Sc2PN (P4/mmm, #123), at 1.5 GPa; GGA-PBEsol (remark: without LO-TO splitting); highest zone-center phonon 467 cm-1
ordered Ta0.5Nb0.5Co3 (Fm-3m, #225); vdW-DF3-opt2; density of states within about 0.2 eV of the Fermi level 0.917 states/eV per atom
In3Al5P6Bi2 (R3m, #160); PET-MAD-S 1.6 (machine-learned potential); lowest optical phonon at the zone centre (negative if imaginary) 19.59 cm⁻¹
MgZrRu4 (F-43m, #216), (001) biaxial strain, ε = +3%; GGA-PBEsol; lowest optical phonon at the zone centre (negative if imaginary) 81.79 cm⁻¹
Ag2GeS3 (Cc, #9); HSE; formation energy -0.31 eV/atom [experiment: Ag2GeS3 (Cmc21): formation enthalpy -198 kJ/mol (298 K, EMF)]
SrGa4S7 (C2/c, #15); HSE; volume 24.8 Å³/atom
ordered InAs0.75Sb0.25 (R3m, #160), (0001) biaxial strain, ε = -0.5%; r²SCAN; lattice constant a 4.377 Å; lattice constant c 43.29 Å; density 5.588 g/cm³; mean distance to the nearest neighbour 2.662 Å; shortest distance from As to its first shell of neighbours 2.636 Å; longest distance from As to its first shell of neighbours 2.668 Å
AlScCu2O2Te2 (P4mm, #99); AM05+U; density of states within about 0.2 eV of the Fermi level 0.237 states/eV per atom
LuSc3N2O3 (Cm, #8); SevenNet-l3i5 (machine-learned potential); shear modulus (Hill average) 64.46 GPa; Young's modulus (Hill average) 165.4 GPa; highest zone-centre vibration of the computed cell 730.0 cm⁻¹; energy of mixing from Lu4N2O3 and Sc4N2O3 in the C2/m structure 8.015 meV/atom; Poisson's ratio (Hill average) 0.283; longitudinal speed of sound in a polycrystal 6.253 km/s
Ga3TeSe2 (Cm); HSE06+D3(BJ); volume 25.4 Å³/atom
CsLiCdS2 (P3m1, #156); PET-MAD-S 1.6 (machine-learned potential); volume 26.1 Å³/atom
AgBrCl (P21/m, #11), uniaxial [010] strain of -1%; r²SCAN+D3(BJ); lowest optical phonon at the zone centre (negative if imaginary) 29.27 cm⁻¹